Computed values

According to RPBE, the (0001) surface of Ti2Re (space group P-3m1) (remark: on (0001), next to Re and Ti) has a RPBE activation energy for N2* dissociation of 0.04 eV and a final-state energy EFS for N2 dissociation (adjacent fragments, RPBE) of -3.61 eV.

At the RPBE level, the (0001) facet of intermetallic MgTi3Co4 (space group R-3m) (remark: on the Co side of (0001), next to Co and Ti) shows a RPBE activation energy for N2* dissociation of 0.55 eV, a final-state energy EFS for N2 dissociation (adjacent fragments, RPBE) of -3.07 eV and a transition-state energy ETS for dissociative adsorption of N2 with the RPBE functional of -0.362 eV.

At the RPBE level, the (210) facet of cubic trivanadium silicide (remark: on (210), next to V) shows a RPBE activation energy for N2* dissociation of 0.41 eV and a final-state energy EFS for N2 dissociation (adjacent fragments, RPBE) of -4.20 eV.

At the RPBE level, the (11-21) facet of CrSi2-type tantalum digermanide (remark: on (11−21), next to Ge and Ta) shows a RPBE activation energy for N2* dissociation of 1.75 eV, an Ea(N2(g) dissociative adsorption, RPBE) of 1.07 eV, a final-state energy EFS for N2 dissociation (adjacent fragments, RPBE) of -0.84 eV and a transition-state energy ETS for dissociative adsorption of N2 with the RPBE functional of 1.072 eV.

According to RPBE, the (100) facet of intermetallic Mn11Sn8 (space group Pnma) (remark: on the Mn side of (100), next to Mn) has a RPBE activation energy for N2* dissociation of 1.11 eV, an Ea(N2(g) dissociative adsorption, RPBE) of 0.60 eV, a final-state energy EFS for N2 dissociation (adjacent fragments, RPBE) of -0.54 eV and a transition-state energy ETS for dissociative adsorption of N2 with the RPBE functional of 0.598 eV.

At the RPBE level, the (001) facet of MoNiB2 (molybdenum nickel boride) (space group Pnma) (remark: on (001), next to B, Mo and Ni) shows a RPBE activation energy for N2* dissociation of 3.21 eV, an Ea(N2(g) dissociative adsorption, RPBE) of 2.70 eV, a final-state energy EFS for N2 dissociation (adjacent fragments, RPBE) of 2.20 eV and a transition-state energy ETS for dissociative adsorption of N2 with the RPBE functional of 2.703 eV.

At the RPBE level, the (0001) facet of intermetallic Na2MgSn (space group P63/mmc) (remark: on (0001), next to Mg, Na and Sn) shows a RPBE activation energy for N2* dissociation of 3.88 eV, an Ea(N2(g) dissociative adsorption, RPBE) of 3.80 eV, a final-state energy EFS for N2 dissociation (adjacent fragments, RPBE) of 2.18 eV and a transition-state energy ETS for dissociative adsorption of N2 with the RPBE functional of 3.802 eV.

At the RPBE level, the (001) facet of intermetallic WRh (space group Pmma) (remark: on (001), next to Rh and W) shows a RPBE activation energy for N2* dissociation of 1.24 eV, an Ea(N2(g) dissociative adsorption, RPBE) of 1.17 eV, a final-state energy EFS for N2 dissociation (adjacent fragments, RPBE) of 0.76 eV and a transition-state energy ETS for dissociative adsorption of N2 with the RPBE functional of 1.172 eV.

According to RPBE, the (0001) surface of eta-TiNi3 (space group P63/mmc) (remark: on the second side of (0001), next to Ni and Ti) has a RPBE activation energy for N2* dissociation of 1.45 eV, an Ea(N2(g) dissociative adsorption, RPBE) of 1.22 eV, a final-state energy EFS for N2 dissociation (adjacent fragments, RPBE) of 0.92 eV and a transition-state energy ETS for dissociative adsorption of N2 with the RPBE functional of 1.218 eV.

At the RPBE level, the (101) facet of Th2Al3Si4 (thorium aluminum silicide) (space group Cmce) (remark: on (101), next to Si and Th) shows a RPBE activation energy for N2* dissociation of 0.33 eV and a final-state energy EFS for N2 dissociation (adjacent fragments, RPBE) of -1.70 eV.